SrCe2S4 (space group I-42d) was studied in r2SCAN meta-GGA, where its field gradient Vzz (Sr) equals 2.83 ×10²¹ V/m², its field gradient's asymmetry (Sr) equals 0.00, its quadrupole coupling size (Sr) equals 20.8 MHz, its highest NQR line (Sr) equals 3.47 MHz, its field gradient Vzz (S) equals 1.43 ×10²¹ V/m² and its field gradient's asymmetry (S) equals 0.97.
HfTa4Mo5 (space group P4/mmm) was studied in r2SCAN meta-GGA, where its field gradient Vzz (Hf) equals -2.24 ×10²¹ V/m², its field gradient's asymmetry (Hf) equals 0.00, its quadrupole coupling size (Hf) equals 183 MHz and its highest NQR line (Hf) equals 39.1 MHz.
Within r2SCAN meta-GGA, Ti2MnFe3 (space group P63/mmc) is found to have a field gradient Vzz (Ti) of 0.55 ×10²¹ V/m², a field gradient's asymmetry (Ti) of 0.00, a quadrupole coupling size (Ti) of 3.31 MHz, a highest NQR line (Ti) of 0.709 MHz, a field gradient Vzz (Mn) of -4.92 ×10²¹ V/m² and a field gradient's asymmetry (Mn) of 0.00.
SiHTe (space group C2/m) was studied in r²SCAN+rVV10, where its field gradient Vzz (Si) equals -4.70 ×10²¹ V/m², its field gradient's asymmetry (Si) equals 0.79, its field gradient Vzz (H) equals 1.33 ×10²¹ V/m², its field gradient's asymmetry (H) equals 0.00, its quadrupole coupling size (H) equals 0.092 MHz and its highest NQR line (H) equals 0.069 MHz.